DFT results

GaAlNSb in P-6m2, no. 187
functional: PBE
average Fermi velocity: 2.962 10⁵ m/s

SnPb in Fm-3m, no. 225
functional: r2SCAN+rVV10
remark: doubtful
average Fermi velocity: 14.98 10⁵ m/s

Ba2C in R-3m, no. 166, constrained to the Ba2N lattice
functional: rSCAN
average Fermi velocity: 1.745 10⁵ m/s

Mn2SeTe in P-6m2, -3.6% uniaxial strain along [0001], other dimensions held
functional: AM05
average Fermi velocity: 3.013 10⁵ m/s
maximum site-projected spin moment: 3.640 μ_B